At the LAK on r²SCAN geometries level, a Zn atom (bonded to 3 O and 1 H; to 4 O without the defect; 1.88 Å from the defect) at an O vacancy holding one H (charge +1; as H on metal; the missing O was bonded to 1 Ga and 3 Zn; nearest metals Ga at 1.7 Å, Zn at 2.0 Å, Zn at 2.3 Å, Zn at 2.6 Å and Ga at 3.8 Å) in low-density non-crystalline InGaZnO4 (mass density 4.75 g/cm³) (remark: such values missed their lab check; a learned potential made the glass) shows a ⁶⁷Zn NMR quadrupolar coupling parameter C_Q of 27.4 MHz.